Q: What does DFT-HSE06 give for C_N in sinoite (Si2N2O) (charge 0, spin 1/2, about C1 symmetry, nucleus: N with 3 Si at 1.72 to 1.73 Å, 2.82 Å from the atom with the most spin)?
A: The ¹⁴N Fermi contact hyperfine constant is 7.15 MHz, the axial part b of the ¹⁴N hyperfine interaction (A∥ = a_iso + 2b) is 1.61 MHz, the ¹⁴N nuclear quadrupole coupling constant is -2.17 MHz, the η is 0.09, the Voronoi spin population of the atom is 0.030 electrons and the s-projected spin magnetization within the atom's PAW sphere is 0.003 electrons.

Task: estimate the DD-r2SCAN result for V_O in wurtzite ZnO (space group P63mc) (N↑ − N↓ equivalent to 1 μB at q = +1 and 0 μB at q = 0) (remark: one charge is never the lowest (negative U)).
Answer: (0/+) donor level above the valence band 1.93 eV and (0/+) donor level below the conduction band 1.42 eV

Task: estimate the LDA on r2SCAN geometries result for the coherent twin interface on the (111) plane in BAs (space group F-43m) (rotation twin, 3% tensile strain normal to the plane, including the work done against that constant stress) (remark: not checked against measurements).
Answer: planar fault energy -16.3 mJ/m²

Q: What does transition-state theory on optB88-vdW//r2SCAN+rVV10 give for the reaction HfCp(NMe2)3 → Hf(C5H5)(NMe2)2* + NMe2* (HfCp(NMe2)3 = (cyclopentadienyl)tris(dimethylamido)hafnium) at a full inhibitor layer of benzenethiol (bound by PhSH → C6H5S* + ½ H2; 5.4 per nm²), less one molecule per cell, on clean Cu(111) surface (in-plane cell area 1.48 nm², pressure of the gas 10 Pa) (remark: not checked against measurements; a surface atom is drawn up, over an unknown barrier; from a constrained structure, not a true saddle; the inhibitors move aside, over an unknown barrier; with estimated vibrations)?
A: The base-10 logarithm of the unimolecular rate constant from the adsorbed state in s⁻¹ at 250 °C is -23.7.